Computed values

According to r²SCAN, O diffusion along the Σ5 twist grain boundary on the (001) plane of fcc Cu (remark: this method missed its lab check) has an energy of the substitutional O above the most stable state of O there of 0.40 eV and an energy of the interstitial O above the most stable state of O there of 0.00 eV.

According to GGA-PBEsol, diffusive transport of O in a bulk bcc Mo matrix (remark: the same calculation in r2SCAN missed its lab check) has an energy of the substitutional O above the most stable state of O there of 0.28 eV.